compound; symmetry; system; theory; remark; result
dehydrated surface of amorphous SiO2 bearing strained, exposed Si centers and 1.4 free OH groups per square nanometer; -; "tricarbonyl(trimethylenemethane)ruthenium adsorbed on a full inhibitor layer of aniline (bound by aniline → C6H6N* + H*; 1.4 per nm²), less one molecule per cell,, 1.45 nm² cell, gas at 10 Pa"; transition-state theory on ωB97M-V//r2SCAN+rVV10; "not checked against measurements; one patch of a glass that a learned potential made; the slab has a lower form; with estimated vibrations"; log10 of the equilibrium fractional coverage by the intact molecule, ignoring reactions (250 °C) -7.6
amorphous InGaZnO4 (cooled at 3 K/ps); -; O atom (bonded to 1 In, 1 Ga and 2 Zn at 1.84 to 2.20 Å), defect-free, quenched sample 8; LAK on r2SCAN geometries; "such values missed their lab check; a learned potential made the glass"; quadrupole coupling C_Q of ¹⁷O 3.64 MHz
H2 on the (110) surface of molybdenum precovered with 7.1 fluorine atoms per nm²; -; 1.12 nm² cell; optB88-vdW//rev-vdW-DF2; "the same calculation in rev-vdW-DF2 missed its lab check on clean surfaces; the layer rearranges into a higher form than its reference, and a lower one may exist"; adsorption energy (negative if bound) -0.03 eV
monoclinic HfO2; P2_1/c, monoclinic; substitutional Al on the Hf site, charge -1; r²SCAN; "such values missed their lab check, which had only other elements; the frozen core may make Hf's shifts 10 to 20% too large"; initial-state Hf 4f binding-energy shift from the perfect crystal (one atom 3.7 Å from the defect's centre) -0.40 eV
clean (111) facet of Cu; -; "reaction Ta(NMe2)5 → Ta(NMe2)4* + NMe2* (Ta(NMe2)5 = pentakis(dimethylamido)tantalum) at a full inhibitor layer of butanethiol (bound by BuSH → C4H9S* + ½ H2; 6.1 per nm²), 1.48 nm² cell, gas at 10 Pa"; transition-state theory on optB88-vdW//r2SCAN+rVV10; "not checked against measurements; a higher saddle may lie on the way; a product has no bond to the surface, and might desorb; a surface atom is drawn up, over an unknown barrier; from a constrained structure, not a true saddle; the product can fall back, so it assumes a further step that takes 1 s; with estimated vibrations"; "log10 of the net rate per site in s⁻¹, ignoring competing reactions (150 °C) -35.7; log10 of the net rate per site in s⁻¹, ignoring competing reactions (250 °C) -31.8; log10 of the net rate per site in s⁻¹, ignoring competing reactions (350 °C) -29.1"
CoCp(CO)2 adsorbed on Si(100)-(2×1), with one F on each dimer atom; -; coverage 0.85 per nm², intact; r2SCAN+rVV10; at best metastable, as a reacted form is lower in r2SCAN+rVV10; "shortest nonbonded distance from adsorbate O to surface Si 3.00 Å; largest change in Co-C bond length on adsorption -0.023 Å; largest change in C-O bond length on adsorption 0.013 Å"
clean (0001) facet of Ru; -; "reaction [CH3O3S]* + HfCp(NMe2)3 → NMe2* + [CH3O3S]Hf(C5H5)(NMe2)2* (HfCp(NMe2)3 = (cyclopentadienyl)tris(dimethylamido)hafnium) at a full inhibitor layer of methanesulfonic acid (bound by MeSO3H → CH3SO3* + ½ H2; 5.7 per nm²), less one molecule per cell,, 1.57 nm² cell"; r2SCAN+rVV10; "not checked against measurements; from a constrained structure, not a true saddle"; "transition-state energy (relative to the separated reactants) 2.35 eV; activation barrier (from the adsorbed state) 3.07 eV"